First-principles data

non-crystalline InGaZnO4 formed by cooling at 3 kelvin per picosecond, Ga atom (bonded to 4 O at 1.82 to 1.89 Å), defect-free, melt-quenched sample 7 by HSE06 on r²SCAN geometries (remark: such values missed their lab check; a learned potential made the glass) => ⁷¹Ga quadrupole coupling C_Q (eQV_zz/h) 16.4 MHz
reaction Ru(hfac)2(CO)2* + O* → Ru(hfac)(CO)2* + CF3C(O)2CHC(CF3)O* on Ru(0001), hfac: hexafluoroacetylacetonate by harmonic transition-state theory on r²SCAN+rVV10//rev-vdW-DF2 (remark: the same calculation in rev-vdW-DF2 missed its lab check on barriers; only an estimate, as no saddle converged) => log₁₀(k1/s⁻¹), forward step, per site with θ = 1 for each adsorbed reactant, T = 200 °C -7.9, log₁₀(k1/s⁻¹), forward step, per site with θ = 1 for each adsorbed reactant, T = 300 °C -3.7, log₁₀(k1/s⁻¹), forward step, per site with θ = 1 for each adsorbed reactant, T = 400 °C -0.8, log10 of the reverse rate constant in s⁻¹ at 300 °C, per site at unit coverages -8.1
4H-SiC, Cu_Si, Si(h) site, total magnetization 2 μ_B (q = -1) and 1 μ_B (q = -2) by DFT-r2SCAN (remark: such values missed their lab check) => emission linewidth at 0 K for electron capture by the -1 charge state 0.32 eV, PL band width W(0 K) for hole capture by the -2 state 0.32 eV
H/Si(111) (1 ML, one H on each top Si) by r²SCAN on r²SCAN+rVV10 geometries => out-of-plane electronic dielectric constant at the center of a thin slab 10.5
isolated Ti adatom on an unsupported InSe monolayer by DFT-HSE06 (remark: the spin is unsure; such sites, shapes and spins missed their lab check) => total magnetic moment (spin only) in charge state 0 2 μ_B
the gas-phase dissociative electron attachment e⁻ + SeMe(vinyl) → Se(vinyl)⁻ + CH3 by ωB97M-V//ωB97X-D3(BJ) (remark: not checked against measurements) => 0 K thermochemical threshold energy 0.57 eV
amorphous In-Ga-Zn oxide (In:Ga:Zn = 1:1:4), O atom (neighbours Ga at 1.92 Å (which has 4 O), Zn at 2.02 Å (4 O), Zn at 2.03 Å (3 O), Zn at 2.10 Å (5 O); 2.88 Å from the defect) at an O vacancy (charge +1; the missing O was bonded to 1 In and 3 Zn; nearest metals Zn at 1.7 Å, Zn at 1.9 Å, In at 2.1 Å, Zn at 2.5 Å and Ga at 3.6 Å) by LAK on r²SCAN geometries (remark: a learned potential made the glass; it may ionize in a larger cell; this form is never the stable one in HSE06) => s contribution to the local spin moment in the PAW sphere 0.006 electrons, p-electron spin moment of the atom within its PAW sphere 0.044 electrons
dried amorphous SiO2 surface exposing strained Si sites (free OH density 1.4 nm⁻²), AsH3 adsorbed, surface cell area 1.45 nm² by ωB97M-V//r²SCAN+rVV10 (remark: not checked against measurements; one patch of a glass that a learned potential made; the slab has a lower form) => molecular adsorption energy (negative if bound) -0.36 eV
gaseous InH(OH)2, name: hydridodihydroxoindium by CCSD(T)//ωB97X-D3(BJ) (remark: not checked against measurements) => vertical IE 11.02 eV, adiabatic ionization potential with rearrangement of the cation 7.49 eV, EA (adiabatic) 0.84 eV, anion vertical detachment energy 1.80 eV
zinc-blende GaAs (space group No. 216), V_Ga-Sn_Ga complex, charge -2, atom: As with 2 Ga at 2.45 Å and 1 Sn at 2.59 Å, 2.1 Å from the defect by PBEsol ΔSCF on r²SCAN geometries (remark: such values missed their lab check; one k-point can split like atoms by about 0.3 eV) => As 3d core-level shift relative to the perfect crystal -0.65 eV
wurtzite AlN with Mg on 16.7% of the cation sites and Hf on 16.7% of the cation sites, (0001) film at -1% biaxial strain, one quasi-random Al32Mg8Hf8N48 cell by r²SCAN+rVV10 => mean Born effective charge of aluminum at right angles to the c axis 2.60 e, Z*33(Al), mean, with axis 3 along c 2.72 e, mean Born effective charge of magnesium at right angles to the c axis 1.84 e, Z*33(Mg), mean, with axis 3 along c 2.01 e, mean Born effective charge of hafnium at right angles to the c axis 3.55 e, Z*33(Hf), mean, with axis 3 along c 3.93 e
pristine surface of amorphous HfO2, surface O atom (bonded to 2 Hf; 0.4 Å below the surface's top heavy atom; one of 2 alike) by PBEsol ΔSCF on r²SCAN+rVV10 geometries (remark: its lab check passed, but had no case like this; one small patch, and a learned potential made the glass) => O 1s photoelectron peak position on a vacuum-referenced binding-energy scale calibrated with one experimental line 535.53 eV, binding energy offset of the oxygen 1s photoemission peak from the substrate's own peak -0.24 eV
the CsCl-type RhAl(110) / Si-terminated fluorite NiSi2(111) junction, listed from the bottom up, strained by up to 1.4%, each crystal's close-packed rows turned from the last one's by 9° by PBEsol + Landauer transport (remark: the same calculation in r2SCAN missed its lab check on sharp joins of pure metals; an idealized interface) => specific resistance (resistance × area) 3.99 fΩ m², average reflection probability for electrons incident from the lower RhAl 60.7 %, averaged electron reflection probability from the overlying NiSi2 side 72.4 %, ballistic Landauer conductance per unit area 0.1669 ×10¹⁵ S/m²
Ga vacancy near the interface of Al2O3 on GaN(0001), 6.1 Å into the GaN from interface 1 (Ga-face (0001) GaN against Al2O3), site bonded to 4 N by DFT-HSE06 (remark: one site in one model; the defect moves or rebonds away from this site; not converged with the cell's size; this method missed its lab check; includes rebonding) => ΔQ (+2/0) 12.1 amu^½ Å
Hf0.5Zr0.5O2 (polar orthorhombic, Pca2_1) with Mg on 3.12% of cation sites and O-site vacancies of which 1.56% of O sites are compensating and 3.12% uncompensated, fully relaxed (zero stress), one Zr16Hf15MgO61 SQS realization, single ferroelectric domain, Voigt axes 1 ∥ long lattice vector and 3 ∥ P counted from fluorite by DFT-PBEsol (remark: not checked against measurements) => piezoelectric tensor component d33 -2.7 pm/V, piezoelectric tensor component d31 -0.7 pm/V, piezoelectric tensor component d32 -2.1 pm/V, piezoelectric tensor component d15 0.1 pm/V, piezoelectric tensor component d24 13.2 pm/V, film piezoelectric modulus d33,f under substrate clamping, along c -3.57 pm/V
SiMe2(NMe2)2 adsorbed on Si0.5Ge0.5(100)-(2×1), with one H on each dimer atom, non-dissociative adsorption, θ = 0.82 nm⁻² by r²SCAN+rVV10 (remark: one random arrangement of the alloy) => adsorbate net charge from Bader analysis -0.01 e, vacuum level shift ΔE_vac due to adsorption -0.21 eV
Al2O3 film on the Al0.25Ga0.75N(0001) substrate, Ga atom (bonded to 3 N at 1.97 to 2.01 Å; 1.9 Å from the defect's centre; 5.9 Å into the Al0.25Ga0.75N from the interface at the Ga face (0001) of Al0.25Ga0.75N) at an N vacancy (charge 0; spin moment 1 μB; 6.1 Å into the Al0.25Ga0.75N from the interface at the N face (000-1) of Al0.25Ga0.75N) in a stack by PBEsol ΔSCF on HSE06 geometries (remark: atoms' shifts narrowly missed their lab check; one small model of the interface; the glass has partly ordered; the mean of any spin-split line) => ΔEB(Ga 2p) with respect to the mean EB inside the Al0.25Ga0.75N without the defect -0.39 eV
transfer of one H atom from adsorbed cyclo[CCHCHCHCHCH] to the surface, giving cyclo[CCCHCHCHCH]*, on the aluminum-terminated (110) facet of Al3Ti by harmonic transition-state theory on r²SCAN+rVV10//rev-vdW-DF2 (remark: the same calculation in rev-vdW-DF2 missed its lab check on barriers) => log10 of the forward rate constant in s⁻¹ at 200 °C 4.8, log10 of the forward rate constant in s⁻¹ at 300 °C 6.2, log10 of the forward rate constant in s⁻¹ at 400 °C 7.2, log10 of the reverse rate constant in s⁻¹ at 300 °C, per site at unit coverages 8.5
amorphous Ga-Zn oxide (Ga:Zn = 1:5), Zn atom (bonded to 4 O; 2.51 Å from the defect) (the lower in coupling of 2 such) at interstitial H (charge -1; as a hydroxyl; nearest metals Zn at 2.5 Å, Zn at 2.5 Å, Zn at 2.6 Å, Zn at 2.6 Å and Zn at 3.1 Å) by LAK on r²SCAN geometries (remark: such values missed their lab check; a learned potential made the glass; metals trap two of the electrons, and in HSE06 such forms are almost never as stable as charge +1; includes a lasting rearrangement of the glass) => C_Q (e²qQ/h) of ⁶⁷Zn -19.0 MHz
polar orthorhombic (Pca21) Hf0.5Zr0.5O2 with Sr on 3.12% of the cation sites and compensating vacancies on 1.56% of the O sites, (111) film at -3% biaxial strain, one quasi-random Zr16Hf15SrO63 cell by DFT (LDA) (remark: not checked against measurements) => unit-cell dimension a 5.141 Å, b-axis lattice parameter 4.954 Å, unit-cell dimension along the c axis 4.988 Å
Mo(110) with half a monolayer of O adsorbed at three-fold hollows in a (2×1) pattern, intact adsorbed HCOOH, surface concentration Γ = 0.89 nm⁻² by r²SCAN on r²SCAN+rVV10 geometries (remark: at best metastable, as a reacted form is lower) => surface work function in the presence of the adsorbate 4.45 eV
gas-phase dissociative ionization e⁻ + InCl2(NEt2) → InCl(NEt2) + Cl⁺ + 2 e⁻ by B2GP-PLYP-D3(BJ)//ωB97X-D3(BJ) (remark: not checked against measurements) => 0 K thermochemical threshold energy 16.50 eV
LuAuSi (space group No. 187), r²SCAN geometry by PBEsol + Boltzmann transport with a constant mean free path (remark: the same calculation in r2SCAN missed its lab check; the mean Hall coefficient's sign depends on the scattering that is assumed) => weak-field ordinary Hall coefficient at 295 K with the magnetic field along the a axis -26.0 ×10⁻¹⁰ m³/C, 295 K low-field ordinary Hall coefficient (B along c, electrons negative, holes positive) 6.50 ×10⁻¹⁰ m³/C, ordinary Hall effect (OHE) coefficient averaged over orientations at 295 K (weak field, negative for electrons) -15.1 ×10⁻¹⁰ m³/C
product complex of the gas-phase ligand exchange Ir(MeCp)(cod) + Al(CH3)3 → Ir(CH3)(cod) + Al(MeCp)(CH3)2, singlet; cod: 1,5-cyclooctadiene by PBE0-D3(BJ)//ωB97X-D3(BJ) (remark: not checked against measurements) => H_rel (298 K, separated reactants as zero) 3.5 kJ/mol